{"compound": "calcium gallium silicide CaGaSi", "space_group": "Pmmm, #47", "method": "HSE12+SOC", "volume [Å³ per atom]": 21.7}
{"compound": "SrHfSe3 (strontium hafnium selenide)", "space_group": "P-1, #2", "method": "PET-MAD-S 1.6 (machine-learned potential)", "shear modulus (Hill average) [GPa]": 16.79, "Young's modulus (Hill average) [GPa]": 42.75, "Poisson's ratio (Hill average)": 0.273, "longitudinal speed of sound in a polycrystal [km/s]": 3.015, "transverse speed of sound in a polycrystal [km/s]": 1.684, "elastic Debye temperature [K]": 183.3}
{"compound": "TaCu3S2Te2", "space_group": "Cmm2, #35", "system": "at 4 GPa", "method": "PBEsol", "volume [Å³ per atom]": 20.8}
{"compound": "Zn7CdS5Se3", "space_group": "P3m1, #156", "method": "PBEsol", "remark": "without LO-TO splitting", "top optical phonon [cm⁻¹]": 332}
{"compound": "aluminum indium sulfide Al3InS6", "space_group": "R3, #146", "method": "PBEsol", "energy of formation [eV per atom]": -0.97}
{"compound": "Ga3In2N3As2", "space_group": "R3m, #160", "method": "PBEsol", "elastic constant C44 [GPa]": 29.07, "Poisson's ratio (Hill average)": 0.314, "Vickers hardness (empirical estimate) [GPa]": 6.192, "longitudinal speed of sound in a polycrystal [km/s]": 4.972, "transverse speed of sound in a polycrystal [km/s]": 2.592, "elastic Debye temperature [K]": 334.8}
{"compound": "211 MAX phase vanadium aluminium carbide", "system": "-3% uniaxial strain along [11-20], other dimensions held", "method": "PET-MAD-S 1.6 (machine-learned potential)", "energy relative to the unstrained cell [meV/atom]": 11.74, "uniaxial stress, positive in tension [GPa]": -11.00}
{"compound": "Tl4CdP4S", "space_group": "R3m, #160", "system": "at 1.5 GPa", "method": "PBEsol", "lowest optical phonon at the zone centre (negative if imaginary) [cm⁻¹]": 24.26}
{"compound": "intermetallic Pd3Zn2Al", "space_group": "Cmmm, #65", "method": "PBEsol", "lowest optical phonon at the zone centre (negative if imaginary) [cm⁻¹]": 32.85}
{"compound": "half-Heusler HfIrBi", "space_group": "F-43m", "method": "MS2", "volume [Å³ per atom]": 21.5}
{"compound": "intermetallic Sc4HfZrIn2", "space_group": "I4/mmm, #139", "method": "LDA", "density of states within about 0.4 eV of the Fermi level [states/eV per atom]": 0.956, "energy of mixing from Sc2ZrIn and Sc2HfIn in the P4/mmm structure [meV/atom]": 1.926}
{"compound": "Al2In2SbAs3", "space_group": "Cm, #8", "method": "PET-OMat-S (machine-learned potential)", "energy of formation [eV per atom]": -0.28}
{"compound": "potassium fluoride KF2", "space_group": "I4/mmm, #139", "method": "r2SCAN+D3(BJ)-ATM", "computed band gap [eV]": 0.00}
{"compound": "RaAsH", "space_group": "R3m", "method": "r²SCAN", "volume [Å³ per atom]": 28.8}
{"compound": "intermetallic TaMn4Rh", "space_group": "F-43m, #216", "method": "PET-OMat-S (machine-learned potential)", "remark": "without LO-TO splitting", "top optical phonon [cm⁻¹]": 288}
{"compound": "Ni3B (trinickel boride)", "space_group": "R-3c, #167", "method": "RPA@r2SCAN", "energy of formation [eV per atom]": -0.02, "experimental value": "Ni3B (orthorhombic, Pnma): formation enthalpy = -88.9 kJ/mol (298 K)"}
{"compound": "In2Al2N3P", "space_group": "C2", "method": "r²SCAN", "volume [Å³ per atom]": 14.8}
{"compound": "BiYO2F2", "space_group": "P-4m2, #115", "method": "HSE06+BSE", "reflectance at 589 nm [%]": 14.50, "refractive index at 589 nm": 2.230}
{"compound": "InGaB2As3Sb", "space_group": "Cm", "method": "r²SCAN", "density of states within about 0.2 eV of the Fermi level [states/eV per atom]": 0.036}
{"compound": "intermetallic Ti3HfIn2", "space_group": "P4/mmm, #123", "method": "PBEsol", "Poisson's ratio (Hill average)": 0.270, "longitudinal speed of sound in a polycrystal [km/s]": 4.811, "transverse speed of sound in a polycrystal [km/s]": 2.700, "elastic Debye temperature [K]": 336.1}
{"compound": "BaHfN2", "space_group": "P4/nmm", "method": "PBEsol", "remark": "without LO-TO splitting", "top optical phonon [cm⁻¹]": 706}
{"compound": "AlSe (aluminium monoselenide)", "space_group": "P63/mmc, #194", "method": "r2SCAN+D3(BJ)", "density of states within about 0.2 eV of the Fermi level [states/eV per atom]": 0.309, "mean Fermi velocity [10⁵ m/s]": 7.851, "energy relative to the R3m structure [meV/atom]": 406.7}
{"compound": "cesium potassium lithium antimonide CsKLiSb", "space_group": "R3m, #160", "method": "PBEsol", "computed smallest direct gap [eV]": 0.301}
{"compound": "barium iridium rhodium oxide BaIrRhO6", "space_group": "P312, #149", "system": "+1% uniaxial strain along [0001]", "method": "rev-vdW-DF2", "computed band gap [eV]": 0.00}
{"compound": "indium carbide In3C2", "space_group": "R-3m, #166", "method": "PBEsol", "density of states within about 0.2 eV of the Fermi level [states/eV per atom]": 0.462}
{"compound": "intermetallic AlGa", "space_group": "P-6m2, #187", "method": "HSE06", "density of states within about 0.2 eV of the Fermi level [states/eV per atom]": 0.336}
{"compound": "intermetallic InAuNiSn", "space_group": "P3m1, #156", "method": "PBEsol", "resistivity at 300 K [μΩ cm]": 8.2}
{"compound": "intermetallic MgHfAu2", "space_group": "Fm-3m, #225", "method": "SCAN+rVV10", "density of states within about 0.2 eV of the Fermi level [states/eV per atom]": 0.449, "mean Fermi velocity [10⁵ m/s]": 7.396}
{"compound": "intermetallic Ti4Pt", "space_group": "R-3m, #166", "method": "HSE06", "energy of formation [eV per atom]": -0.48}
{"compound": "intermetallic BaNiCu", "space_group": "P-6m2, #187", "method": "LDA", "density of states within about 0.2 eV of the Fermi level [states/eV per atom]": 0.633, "mean Fermi velocity [10⁵ m/s]": 3.825}
{"compound": "LaGdGa2Al6", "space_group": "Amm2", "method": "r²SCAN", "net moment [μB per atom]": 0.73}
{"compound": "intermetallic V3MoRu2", "space_group": "P4/mmm, #123", "method": "r²SCAN", "energy of formation [eV per atom]": -0.29}